DFT results

Crystal; System; Theory; ⁶⁹Ga nuclear quadrupole coupling eQV_zz/h [MHz]; Site spin magnetisation (Voronoi-cell integration) [electrons]
gallium mononitride; nearest-neighbor Si_Ga–Mn_Ga pair, charge +1, spin 2, about Cs symmetry, nucleus: Ga with 4 N at 1.93 to 2.01 Å, 3.13 Å from the atom with the most spin, mean of 2 alike; r2SCAN on HSE06 geometries; 13.7; 0.005